DFT results

Within rev-vdW-DF2, the elementary step CH3CHO* + * → CH2CHO* + H* on Ru(0001) (remark: this method missed its lab check) is found to have an activation barrier from the adsorbed reactant of 0.24 eV and an energy of the transition state relative to the gas-phase reactant of -0.98 eV.
the elementary step CH3Br* + * → CH3* + Br* on Mo(110) was studied in RPBE//rev-vdW-DF2, where its activation barrier from the adsorbed reactant equals 0.46 eV and its energy of the transition state relative to the gas-phase reactant equals 0.23 eV.